Relaxed structures from a DFT study of these cases:
- HfCl4 adsorbed on a full inhibitor layer of butanethiol (bound by BuSH → C4H9S* + ½ H2; 6.5 per nm²) on bare NiAl(110)
- the reaction [C4H9S]* + HfCl4 → Cl* + [C4H9S]HfCl3 at a full inhibitor layer of butanethiol (bound by BuSH → C4H9S* + ½ H2; 6.5 per nm²) on bare NiAl(110)
- the reaction HfCl4 → HfCl3* + Cl* at a full inhibitor layer of butanethiol (bound by BuSH → C4H9S* + ½ H2; 6.5 per nm²) on bare NiAl(110)
- HfCl4 adsorbed on a full inhibitor layer of butanethiol (bound by BuSH → C4H9S* + ½ H2; 6.5 per nm²), less one molecule per cell, on bare NiAl(110)
- the reaction HfCl4 → HfCl3* + Cl* at a full inhibitor layer of butanethiol (bound by BuSH → C4H9S* + ½ H2; 6.5 per nm²), less one molecule per cell, on bare NiAl(110)
- the reaction [C4H9S]* + HfCl4 → Cl* + [C4H9S]HfCl3 at a full inhibitor layer of butanethiol (bound by BuSH → C4H9S* + ½ H2; 6.5 per nm²), less one molecule per cell, on bare NiAl(110)

They can include metastable forms and reference structures, such as a clean host or a free molecule. Learned potentials proposed many of the starting structures, and made any amorphous part.

A slab (Al32C20Cl4H45HfNi32S5), relaxed in r2SCAN+rVV10 with the first 32 atoms held:
139
Lattice="11.4299 0 0 -5.7149 8.0822 0 0 0 30" pbc="T T F"
Al 1.429 0 6
Al 4.286 0 6
Al 7.144 0 6
Al 10.001 0 6
Ni 0 2.021 6
Ni 2.857 2.021 6
Ni 5.715 2.021 6
Ni 8.572 2.021 6
Al -1.429 4.041 6
Al 1.429 4.041 6
Al 4.286 4.041 6
Al 7.144 4.041 6
Ni -2.857 6.062 6
Ni 0 6.062 6
Ni 2.857 6.062 6
Ni 5.715 6.062 6
Ni 0 0 8.021
Ni 2.857 0 8.021
Ni 5.715 0 8.021
Ni 8.572 0 8.021
Al -1.429 2.021 8.021
Al 1.429 2.021 8.021
Al 4.286 2.021 8.021
Al 7.144 2.021 8.021
Ni -2.857 4.041 8.021
Ni 0 4.041 8.021
Ni 2.858 4.041 8.021
Ni 5.715 4.041 8.021
Al -4.286 6.062 8.021
Al -1.429 6.062 8.021
Al 1.429 6.062 8.021
Al 4.286 6.062 8.021
Al 1.434 0.022 10.011
Al 7.166 0.034 10.013
Al 9.984 0.046 10.002
Ni -0.012 2.06 10.002
Al 1.433 4.051 10.031
Al 4.282 4.052 9.975
Al 7.135 4.076 10.025
Ni 5.685 6.063 10.022
Al -1.429 8.079 10.026
Ni 2.889 2.029 10.078
Ni 5.714 2.024 10.103
Ni 8.566 2.074 10.083
Al -1.414 4.08 10.064
Ni -2.869 6.086 10.09
Ni 0.049 6.078 10.109
Ni 2.868 6.074 10.1
Ni -0.015 0.06 11.889
Ni 2.914 3.979 11.931
Ni 5.631 4.043 11.946
Ni 0.017 8.008 11.938
Ni 8.602 0.019 11.995
Al 1.381 2.013 12.024
Ni -2.901 4.11 11.995
Ni -2.881 8.059 11.997
Al 4.304 1.967 12.123
Al -1.395 2.069 12.07
Al 7.168 2.174 12.105
Ni 0.081 4.035 12.071
Al 1.521 6.046 12.146
Al -1.429 6.058 12.104
Al 7.057 6.121 12.074
Al 4.337 6.22 12.098
S 7.176 0.454 13.64
S 4.305 4.442 13.691
S -2.883 5.339 13.923
S 3.198 1.009 13.97
S 0.478 5.084 14.027
H -1.71 3.451 14.784
H 2.094 3.462 14.82
H 3.894 7.448 14.869
H 9.696 1.098 15
H 5.722 2.972 14.958
H -1.158 7.345 14.979
H 8.005 3.395 15.228
C -2.54 4.038 15.187
C 4.22 0.248 15.304
C 4.923 3.652 15.263
C 1.249 3.978 15.275
C 7.756 0.292 15.41
H 5.092 0.89 15.43
C 9.263 0.21 15.477
H 0.486 3.229 15.506
H 4.086 3.063 15.644
H 1.548 7.477 15.789
H 7.363 1.162 15.946
H 6.233 5.241 15.852
H 6.044 7.473 16.235
C 5.4 4.669 16.275
H 2.481 5.428 16.253
H -1.347 5.333 16.386
H 0.244 1.119 16.494
C -2.195 4.655 16.526
C 1.636 4.778 16.506
H 4.602 5.389 16.479
H -3.055 7.481 16.508
C 3.413 0.188 16.588
H 2.855 1.123 16.721
H 0.81 5.449 16.778
C 9.812 0.085 16.893
C -0.097 0.157 16.887
H -3.029 5.271 16.876
H -1.03 2.984 17.204
H 3.758 7.226 17.343
H 6.666 3.318 17.372
H 9.408 0.878 17.524
H 2.817 3.258 17.484
C -1.849 3.608 17.578
C 5.831 3.998 17.578
H 8.729 2.933 17.714
C 1.98 3.923 17.72
H -0.802 7.146 17.661
C -1.412 8.046 17.804
H 0.325 0.032 17.886
H 5.012 0.796 17.879
H 1.133 3.269 17.957
H 5.016 3.369 17.956
H 6.967 5.713 18.263
C 6.231 5.006 18.648
H 3.219 5.381 18.735
H -0.629 4.913 18.805
C -1.462 4.216 18.919
C 2.328 4.78 18.93
H 5.371 5.586 18.987
H -2.939 7.12 19.034
C -2.21 7.932 19.094
H 1.518 5.475 19.167
H 2.955 0.773 19.298
Cl 7.378 0.716 19.43
H -2.295 4.77 19.358
H 6.665 4.518 19.525
H -1.158 3.449 19.635
H 2.521 4.174 19.816
H -1.568 7.725 19.955
Cl 4.648 2.703 21.163
Hf 6.631 1.565 21.44
Cl 8.208 3.038 22.245
Cl 0.613 7.905 22.915

A slab (Al32C20Cl4H45HfNi32S5), relaxed in r2SCAN+rVV10 with the first 32 atoms held:
139
Lattice="11.4299 0 0 -5.7149 8.0822 0 0 0 30" pbc="T T F"
Al 1.429 0 6
Al 4.286 0 6
Al 7.144 0 6
Al 10.001 0 6
Ni 0 2.021 6
Ni 2.857 2.021 6
Ni 5.715 2.021 6
Ni 8.572 2.021 6
Al -1.429 4.041 6
Al 1.429 4.041 6
Al 4.286 4.041 6
Al 7.144 4.041 6
Ni -2.857 6.062 6
Ni 0 6.062 6
Ni 2.857 6.062 6
Ni 5.715 6.062 6
Ni 0 0 8.021
Ni 2.857 0 8.021
Ni 5.715 0 8.021
Ni 8.572 0 8.021
Al -1.429 2.021 8.021
Al 1.429 2.021 8.021
Al 4.286 2.021 8.021
Al 7.144 2.021 8.021
Ni -2.857 4.041 8.021
Ni 0 4.041 8.021
Ni 2.858 4.041 8.021
Ni 5.715 4.041 8.021
Al -4.286 6.062 8.021
Al -1.429 6.062 8.021
Al 1.429 6.062 8.021
Al 4.286 6.062 8.021
Al 1.432 0.027 10.007
Al 4.288 0.002 10.025
Al 7.168 0.037 10.012
Al 9.984 0.05 10.001
Ni -0.016 2.064 10
Al 1.429 4.056 10.03
Al 4.281 4.056 9.97
Al 7.139 4.082 10.024
Ni 5.682 6.067 10.017
Ni 2.888 2.035 10.075
Ni 5.718 2.028 10.1
Ni 8.567 2.076 10.08
Al -1.415 4.086 10.066
Ni -2.866 6.095 10.087
Ni 0.051 6.085 10.112
Ni 2.869 6.079 10.107
Ni -0.013 0.074 11.886
Ni 2.913 3.982 11.922
Ni 5.629 4.055 11.934
Ni 0.022 8.013 11.939
Ni 8.611 0.031 11.999
Al 1.379 2.026 12.02
Ni -2.899 4.121 11.998
Ni -2.887 8.068 11.989
Al 4.308 1.974 12.115
Al -1.395 2.081 12.075
Al 7.168 2.185 12.1
Ni 0.076 4.05 12.075
Al -1.43 6.069 12.107
Al 7.058 6.13 12.064
Al 4.344 6.236 12.103
Al 1.523 6.052 12.153
S 7.169 0.455 13.631
S 4.299 4.458 13.677
S -2.889 5.359 13.926
S 3.192 1.028 13.956
S 0.482 5.091 14.044
H -1.686 3.499 14.801
H 2.124 3.481 14.799
H 5.793 3.054 14.934
H -1.175 7.359 14.973
H 3.866 7.487 14.967
H 9.608 1.138 15.141
H 8.027 3.401 15.225
C 4.962 3.694 15.238
C -2.534 4.066 15.193
C 4.196 0.26 15.298
C 1.255 3.949 15.259
C 7.67 0.269 15.416
H 5.063 0.906 15.433
H 0.512 3.164 15.435
C 9.174 0.226 15.567
H 4.154 3.065 15.615
H 6.188 5.349 15.829
H 1.468 7.432 15.75
H 7.229 1.117 15.949
C 5.382 4.738 16.249
H 2.401 5.407 16.324
H -1.404 5.407 16.403
H 4.546 5.416 16.446
C -2.223 4.694 16.536
C 1.602 4.688 16.539
H -3.072 7.478 16.505
H 5.922 7.524 16.531
C 3.377 0.204 16.575
H 2.796 1.127 16.681
H 0.048 1.172 16.743
H -3.085 5.271 16.883
H 0.74 5.279 16.873
C 9.626 0.085 17.019
C 11.14 0.207 17.129
H -0.978 3.087 17.222
H 2.9 3.173 17.347
H 6.707 3.458 17.36
H 3.576 7.203 17.42
H 9.144 0.848 17.638
C -1.84 3.657 17.583
C 5.832 4.088 17.555
H 8.775 2.934 17.691
C 2.036 3.761 17.67
H -0.885 7.183 17.733
C 4.256 0.032 17.809
H 4.997 0.84 17.827
H 1.24 3.037 17.879
H 5.049 3.409 17.913
H 0.056 0.115 18.161
H 6.932 5.798 18.318
C 6.15 5.107 18.64
H 3.173 5.259 18.745
C -1.522 4.267 18.942
C 2.387 4.526 18.938
H -0.722 5.007 18.862
H 5.272 5.708 18.877
C 3.454 0.047 19.103
H -2.998 7.322 19.117
H 2.91 0.99 19.209
H 1.518 5.066 19.321
H -2.394 4.772 19.361
H 6.484 4.624 19.56
H -1.198 3.506 19.656
H 2.741 3.863 19.731
Cl 7.022 1.667 19.772
H -1.621 8.007 19.979
Cl 4.155 7.542 20.819
Hf 7.791 0.252 21.42
Cl 0.583 6.597 21.688
Cl 7.966 1.422 23.393

A slab (Al32C20H45Ni32S5), relaxed in r2SCAN+rVV10 with the first 32 atoms held:
134
Lattice="11.4299 0 0 -5.7149 8.0822 0 0 0 27.5" pbc="T T F"
Al 1.429 0 6
Al 4.286 0 6
Al 7.144 0 6
Al 10.001 0 6
Ni 0 2.021 6
Ni 2.857 2.021 6
Ni 5.715 2.021 6
Ni 8.572 2.021 6
Al -1.429 4.041 6
Al 1.429 4.041 6
Al 4.286 4.041 6
Al 7.144 4.041 6
Ni -2.857 6.062 6
Ni 0 6.062 6
Ni 2.857 6.062 6
Ni 5.715 6.062 6
Ni 0 0 8.021
Ni 2.857 0 8.021
Ni 5.715 0 8.021
Ni 8.572 0 8.021
Al -1.429 2.021 8.021
Al 1.429 2.021 8.021
Al 4.286 2.021 8.021
Al 7.144 2.021 8.021
Ni -2.857 4.041 8.021
Ni 0 4.041 8.021
Ni 2.858 4.041 8.021
Ni 5.715 4.041 8.021
Al -4.286 6.062 8.021
Al -1.429 6.062 8.021
Al 1.429 6.062 8.021
Al 4.286 6.062 8.021
Al 1.432 0.019 10.013
Al 7.17 0.026 9.994
Al 9.964 0.045 10.016
Ni -0.02 2.049 10.016
Al 1.432 4.036 10.027
Al 4.281 4.048 9.971
Al 7.13 4.083 10.013
Ni 5.662 6.071 10.033
Al -1.413 8.071 10.049
Ni 2.9 2.015 10.086
Ni 5.716 2.017 10.088
Ni 8.569 2.075 10.076
Al -1.41 4.079 10.055
Ni -2.864 6.09 10.094
Ni 0.061 6.074 10.11
Ni 2.867 6.063 10.112
Ni -0.029 0.063 11.895
Ni 2.909 3.93 11.916
Ni 5.633 4.029 11.932
Ni 2.825 0.001 12.009
Ni 8.516 0.054 12.03
Al 1.38 1.997 12.038
Ni -2.892 4.097 11.966
Ni 0.121 7.989 11.97
Al 4.356 1.928 12.133
Al -1.413 2.049 12.093
Al 7.176 2.177 12.072
Ni 0.068 4.006 12.063
Al 1.516 5.995 12.149
Al -1.414 6.078 12.094
Al 7.051 6.131 12.059
Al 4.311 6.261 12.129
S 4.291 4.484 13.631
S 7.075 0.506 13.758
S -2.893 5.298 13.851
S 3.182 1.074 13.989
S 0.466 4.997 14.042
H 2.092 3.383 14.842
H -1.768 3.455 14.849
H -1.039 7.455 14.836
H 2.714 7.027 14.989
H 5.731 3.26 15.096
C -2.591 4.083 15.198
H 7.944 3.459 15.271
C 1.214 3.853 15.283
C 4.934 3.981 15.287
C 1.966 7.756 15.305
C -1.821 8.07 15.288
H 0.468 3.066 15.437
H 6.238 5.661 15.628
H -2.644 7.413 15.573
H 1.094 7.218 15.678
H 4.106 3.461 15.769
H 9.148 1.095 15.987
C 5.398 5.157 16.119
H 5.295 1.333 16.203
H 4.592 5.895 16.182
H -1.394 5.441 16.321
C 8.234 0.616 16.355
H 2.397 5.238 16.414
C 4.392 0.779 16.48
C -2.254 4.789 16.495
H 7.514 1.417 16.56
C 1.539 4.579 16.578
H 3.641 1.527 16.752
H -3.084 5.438 16.793
H 0.704 5.232 16.857
H -1.109 3.168 17.297
H 3.479 7.086 17.391
H -0.296 7.234 17.448
H 2.652 2.969 17.479
H 6.653 4.028 17.456
C 5.785 4.694 17.523
C -1.943 3.804 17.61
C 2.8 7.908 17.636
H 8.635 3.132 17.742
C -1.043 7.995 17.701
C 1.841 3.65 17.751
H 4.974 4.083 17.936
H 0.971 3.016 17.954
H -1.95 7.444 17.972
H 1.871 7.433 17.97
H -4.579 6.514 18.061
H 10.061 1.086 18.5
C 6.081 5.852 18.468
H 6.054 1.297 18.636
H 5.188 6.458 18.632
C 9.11 0.629 18.783
H 3.119 5.03 18.835
H -0.764 5.156 18.827
C 5.152 0.734 18.89
C -1.615 4.48 18.933
C 2.23 4.419 19.008
H 8.44 1.429 19.106
H 4.391 1.456 19.198
H -2.462 5.072 19.29
H 1.429 5.092 19.323
H 6.422 5.5 19.444
H 3.576 8.068 19.648
H -1.367 3.748 19.706
H 5.384 0.103 19.751
H 2.444 3.745 19.84

A slab (Al32C20H45Ni32S5), relaxed in r2SCAN+rVV10 with the first 32 atoms held:
134
Lattice="11.4299 0 0 -5.7149 8.0822 0 0 0 27.5" pbc="T T F"
Al 1.429 0 6
Al 4.286 0 6
Al 7.144 0 6
Al 10.001 0 6
Ni 0 2.021 6
Ni 2.857 2.021 6
Ni 5.715 2.021 6
Ni 8.572 2.021 6
Al -1.429 4.041 6
Al 1.429 4.041 6
Al 4.286 4.041 6
Al 7.144 4.041 6
Ni -2.857 6.062 6
Ni 0 6.062 6
Ni 2.857 6.062 6
Ni 5.715 6.062 6
Ni 0 0 8.021
Ni 2.857 0 8.021
Ni 5.715 0 8.021
Ni 8.572 0 8.021
Al -1.429 2.021 8.021
Al 1.429 2.021 8.021
Al 4.286 2.021 8.021
Al 7.144 2.021 8.021
Ni -2.857 4.041 8.021
Ni 0 4.041 8.021
Ni 2.858 4.041 8.021
Ni 5.715 4.041 8.021
Al -4.286 6.062 8.021
Al -1.429 6.062 8.021
Al 1.429 6.062 8.021
Al 4.286 6.062 8.021
Al 1.432 0.019 10.011
Al 7.166 0.028 10.022
Al 9.988 0.041 10
Ni -0.012 2.059 10.002
Al 1.433 4.05 10.032
Al 4.283 4.049 9.979
Al 7.137 4.069 10.023
Ni 5.689 6.058 10.019
Al -1.433 8.075 10.024
Ni 2.885 2.026 10.075
Ni 5.713 2.018 10.102
Ni 8.571 2.067 10.085
Al -1.415 4.076 10.067
Ni -2.869 6.08 10.087
Ni 0.045 6.074 10.111
Ni 2.866 6.07 10.1
Ni -0.011 0.051 11.896
Ni 2.912 3.982 11.936
Ni 5.643 4.028 11.948
Ni -0.004 8.004 11.944
Ni 8.63 0.014 12.002
Al 1.38 2.012 12.02
Ni 8.521 4.096 11.998
Ni -2.886 8.056 11.998
Al 4.297 1.966 12.121
Al -1.39 2.066 12.076
Al 7.168 2.151 12.1
Ni 0.085 4.039 12.077
Al -1.439 6.049 12.102
Al 7.059 6.114 12.071
Al 4.341 6.205 12.09
Al 1.518 6.051 12.153
S 7.179 0.408 13.623
S 4.329 4.427 13.69
S -2.895 5.321 13.927
S 3.198 0.997 13.97
S 0.475 5.071 14.045
H -1.717 3.446 14.804
H 2.111 3.457 14.809
H 5.741 2.974 14.975
H -1.155 7.33 14.978
H 3.868 7.427 14.959
H 9.634 1.077 15.115
H 7.994 3.368 15.223
C -2.559 4.023 15.192
C 4.221 0.234 15.3
C 4.931 3.645 15.267
C 1.245 3.934 15.266
C 7.685 0.238 15.407
H 5.093 0.876 15.425
H 0.5 3.154 15.448
C 9.188 0.176 15.554
H 4.096 3.046 15.637
H 1.472 7.413 15.756
H 7.258 1.098 15.932
H 6.221 5.242 15.881
C 5.38 4.669 16.286
H 2.425 5.364 16.332
H -1.404 5.338 16.405
C -2.241 4.645 16.536
C 1.596 4.679 16.542
H 4.574 5.385 16.467
H -3.044 7.465 16.517
H 5.935 7.451 16.529
C 3.418 0.181 16.587
H 0.08 1.104 16.71
H 2.848 1.109 16.703
H 0.752 5.31 16.845
H -3.089 5.245 16.877
C 9.643 0.041 17.004
C 11.159 0.15 17.113
H -1.055 2.994 17.222
H 2.798 3.112 17.4
H 6.61 3.316 17.422
H 3.585 7.166 17.413
H 9.17 0.813 17.618
C -1.885 3.605 17.59
C 5.772 3.999 17.602
H 8.702 2.918 17.72
C 1.966 3.757 17.7
H -0.844 7.136 17.717
C -1.415 8.066 17.815
H 5.042 0.791 17.851
H 1.128 3.084 17.913
H 4.943 3.373 17.949
H 0.075 0.071 18.146
H 6.967 5.637 18.381
C 6.14 4.997 18.692
H -0.691 4.926 18.823
H 3.195 5.186 18.763
C -1.517 4.221 18.932
H 5.3 5.654 18.924
C 2.347 4.527 18.956
H -2.96 7.246 19.095
C -2.221 8.051 19.106
H 2.949 0.909 19.231
H 1.521 5.152 19.303
H -2.36 4.768 19.359
H 6.434 4.49 19.614
H -1.211 3.46 19.654
H 2.626 3.857 19.772
H -1.587 7.909 19.983

A slab (Al32C20Cl4H45HfNi32S5), relaxed in r2SCAN+rVV10 with the first 32 atoms held:
139
Lattice="11.4299 0 0 -5.7149 8.0822 0 0 0 30" pbc="T T F"
Al 1.429 0 6
Al 4.286 0 6
Al 7.144 0 6
Al 10.001 0 6
Ni 0 2.021 6
Ni 2.857 2.021 6
Ni 5.715 2.021 6
Ni 8.572 2.021 6
Al -1.429 4.041 6
Al 1.429 4.041 6
Al 4.286 4.041 6
Al 7.144 4.041 6
Ni -2.857 6.062 6
Ni 0 6.062 6
Ni 2.857 6.062 6
Ni 5.715 6.062 6
Ni 0 0 8.021
Ni 2.857 0 8.021
Ni 5.715 0 8.021
Ni 8.572 0 8.021
Al -1.429 2.021 8.021
Al 1.429 2.021 8.021
Al 4.286 2.021 8.021
Al 7.144 2.021 8.021
Ni -2.857 4.041 8.021
Ni 0 4.041 8.021
Ni 2.858 4.041 8.021
Ni 5.715 4.041 8.021
Al -4.286 6.062 8.021
Al -1.429 6.062 8.021
Al 1.429 6.062 8.021
Al 4.286 6.062 8.021
Al 10.053 0.005 9.967
Ni 0.054 2.045 10.037
Ni 8.594 1.999 10.048
Al -1.412 4.035 10.014
Al 4.274 4.034 10.006
Al 7.119 4.02 10.002
Al 1.433 4.072 10.012
Al -4.241 8.067 10.023
Al -1.501 8.063 10.014
Al 1.42 8.078 10.007
Ni 2.823 2.033 10.103
Ni 5.659 1.999 10.063
Ni -2.879 6.026 10.139
Ni -0.032 6.077 10.103
Ni 2.905 6.072 10.087
Ni 5.722 6.054 10.088
Ni 3.015 8.064 11.849
Ni 0.096 0.005 11.926
Ni 5.69 4 11.949
Ni 8.556 4.001 11.865
Ni -0.169 8.067 11.894
Al 7.135 2.01 12.003
Ni 0.033 4.101 11.955
Ni 2.827 4.141 11.954
Al -1.346 1.967 12.052
Al 4.224 1.959 12.092
Al 1.455 6.126 12.068
Al 1.38 2.066 12.158
Al -1.475 6.039 12.199
Al 7.107 5.966 12.164
Al 4.345 6.125 12.231
Ni -2.904 8.032 12.185
S 7.157 0.135 13.428
S 4.16 3.658 13.669
Cl 8.841 2.809 13.847
S -0.155 5.247 14.002
Hf -4.958 7.995 14.429
S 3.272 0.293 14.464
S -3.894 5.703 14.501
Cl 0.923 2.35 14.585
Cl 4.27 6.736 14.594
H 6.657 3.576 15.115
C 7.048 0.043 15.272
H 3.185 2.436 15.439
H -1.018 3.498 15.431
H 6.024 0.357 15.455
C 3.887 3.258 15.486
H 1.407 7.051 15.458
C -0.854 4.553 15.593
C 6.66 4.553 15.599
H 5.647 4.92 15.677
H -1.821 5.037 15.66
H 9.019 0.828 15.78
H 4.847 2.862 15.813
H -0.922 7.012 15.775
H 2.468 4.785 15.995
C -1.852 7.521 15.999
C 8.002 0.81 16.172
H -2.606 6.778 16.241
H 7.675 1.849 16.271
C 3.374 4.337 16.412
H 4.079 5.157 16.529
H 0.843 4.09 16.799
H 8.264 3.957 16.89
C -0.041 4.719 16.861
Cl -5.248 8.043 16.884
H 4.853 1.078 17.019
C 7.342 4.531 16.957
H 0.299 5.749 17.015
C 3.992 0.414 17.155
H 3.102 1.044 17.196
H -3.819 5.555 17.233
H 2.737 7.208 17.395
C 8.003 0.114 17.533
H 2.226 3.096 17.776
H -1.32 3.273 17.781
C 3.112 3.739 17.799
H 6.291 2.907 17.928
H 1.252 8.024 17.855
C -0.907 4.254 18.037
H 5.497 4.469 18.02
H 3.94 3.079 18.064
C 6.468 3.98 18.075
H -1.757 4.931 18.134
H 9.797 1.018 18.332
H -0.749 7.062 18.447
C -1.587 7.764 18.489
C 8.753 0.872 18.615
H 2.132 5.473 18.663
H -2.489 7.163 18.651
H 8.302 1.85 18.792
C 2.976 4.815 18.868
H 3.872 5.44 18.907
H 0.618 3.442 19.356
C -0.213 4.147 19.386
H 5.227 1.245 19.52
C 7.055 4.238 19.457
H 8.737 0.322 19.56
H 8.051 3.804 19.567
H 7.143 5.313 19.634
C 4.324 0.641 19.655
H 3.477 1.326 19.745
H 0.172 5.111 19.724
H 2.826 4.379 19.857
H -0.918 3.792 20.141
H 6.42 3.82 20.241
H 4.422 0.103 20.599

A slab (Al32C20Cl4H45HfNi32S5), relaxed in r2SCAN+rVV10 with the first 32 atoms held:
139
Lattice="11.4299 0 0 -5.7149 8.0822 0 0 0 30" pbc="T T F"
Al 1.429 0 6
Al 4.286 0 6
Al 7.144 0 6
Al 10.001 0 6
Ni 0 2.021 6
Ni 2.857 2.021 6
Ni 5.715 2.021 6
Ni 8.572 2.021 6
Al -1.429 4.041 6
Al 1.429 4.041 6
Al 4.286 4.041 6
Al 7.144 4.041 6
Ni -2.857 6.062 6
Ni 0 6.062 6
Ni 2.857 6.062 6
Ni 5.715 6.062 6
Ni 0 0 8.021
Ni 2.857 0 8.021
Ni 5.715 0 8.021
Ni 8.572 0 8.021
Al -1.429 2.021 8.021
Al 1.429 2.021 8.021
Al 4.286 2.021 8.021
Al 7.144 2.021 8.021
Ni -2.857 4.041 8.021
Ni 0 4.041 8.021
Ni 2.858 4.041 8.021
Ni 5.715 4.041 8.021
Al -4.286 6.062 8.021
Al -1.429 6.062 8.021
Al 1.429 6.062 8.021
Al 4.286 6.062 8.021
Al 7.134 0.025 10
Al 10.037 0.001 10.006
Al -1.421 4.047 10.049
Al 1.422 4.036 9.992
Al 4.266 4.016 10.004
Al 7.158 4.03 9.989
Ni -2.829 6.056 10.036
Al -4.297 8.076 10.006
Al -1.445 8.078 9.984
Ni 0.01 2.029 10.139
Ni 2.83 2.006 10.081
Ni 5.676 2.017 10.08
Ni 8.625 2.023 10.113
Ni 5.698 6.026 10.066
Ni 0.007 6.074 10.107
Ni 2.851 6.057 10.053
Ni 5.587 0.019 11.917
Ni 0.061 3.983 11.938
Ni 5.746 4.024 11.923
Ni 2.797 4.082 11.929
Ni 2.909 8.03 11.871
Al 7.157 2.076 12.026
Ni 8.515 4.083 11.966
Al -4.27 6.04 11.982
Ni -5.651 8.032 11.975
Ni -2.883 8.037 11.984
Al 4.215 1.952 12.13
Al 4.287 6.04 12.073
Al 1.467 6.138 12.09
Al -1.41 2.03 12.192
Al 1.44 1.974 12.203
Al -1.414 6.079 12.172
S 7.158 0.304 13.514
S 4.266 3.812 13.62
S 0.125 5.179 13.801
S -3.268 5.179 14.025
Cl 5.222 7.137 14.096
Cl 9.671 2.054 14.37
Hf -3.59 7.749 14.465
Cl 1.369 2.002 14.623
H 7.184 3.219 14.982
H 2.907 7.517 15.129
C 1.879 7.862 15.235
H -0.892 3.827 15.423
C 7.324 4.23 15.363
H 1.218 7.011 15.387
C 4.193 3.536 15.468
H 6.365 4.726 15.459
C -0.36 4.764 15.541
S -1.403 8.08 15.466
H 3.368 2.838 15.589
H 5.11 2.996 15.699
H -1.057 5.566 15.774
H 3.152 5.345 16.007
H 8.075 1.653 16.175
H 1.506 3.979 16.244
C 4.007 4.76 16.348
H 4.865 5.434 16.304
C 7.486 0.763 16.38
H 6.449 1.071 16.526
C 0.728 4.66 16.581
H 8.873 3.528 16.695
C 8.089 4.287 16.678
H 1.197 5.63 16.739
Cl -4.524 7.389 16.725
H -2.846 5.254 16.753
H -0.731 2.31 17.145
C -1.368 7.687 17.261
H 3.361 7.856 17.421
H -2.099 6.908 17.467
H -0.372 7.282 17.459
C 8.04 0.07 17.623
H 0.881 2.112 17.791
C 3.813 4.27 17.788
H 6.356 4.845 17.783
H 1.771 7.223 17.784
H 3.129 1.256 17.854
C -0.06 2.648 17.939
H 6.755 3.139 17.924
H 2.891 3.685 17.852
C 7.183 4.145 17.893
C 0.16 4.155 17.914
H 4.854 1.561 17.959
H 4.613 3.565 18.008
C 4.083 0.806 18.141
H -0.772 4.684 18.136
H 0.857 4.43 18.713
H 4.66 6.036 18.732
H 8.575 1.812 18.783
H 2.906 5.941 18.847
C 7.991 0.899 18.894
H -0.478 2.322 18.894
C 3.819 5.349 18.861
H 6.968 1.184 19.151
C 7.904 4.459 19.196
H -3.203 5.503 19.204
H -2.64 3.837 19.338
C 4.059 0.451 19.623
H 8.404 0.341 19.737
H -2.485 7.841 19.809
H 3.902 4.897 19.851
H -0.739 7.994 19.887
H 7.25 4.306 20.058
H 2.996 2.23 20.258
H 4.751 2.372 20.352
C 3.912 1.686 20.502
H 3.878 1.428 21.562
